vdW-DF-cx run on Ga₂AlAsTeS₂ in Cm, monoclinic (remark: doubtful: it includes the strain energy of another functional's geometry) finished: E_mix (ref. Ga₂AlAsTe₃ and Ga₂AlAsS₃, both Cm) = 35.40 meV per atom
LDA run on Ga2AlAsTe2S in Cm (remark: doubtful: it includes the strain energy of another functional's geometry) finished: E_mix (ref. Ga₂AlAsTe₃ and Ga₂AlAsS₃, both Cm) = -10.55 meV per atom